Computed values

CaYO(BO₃) [Pnma] | r²SCAN | density ρ: 3.77 g/cc | ΔE vs. competing phases: -8 meV atom⁻¹ | cohesive energy (E_coh): 6.78 eV per atom
Ba₂AgO₃ [Cmcm] | r²SCAN | G-modulus: 36 GPa | modulus of elasticity: 94 GPa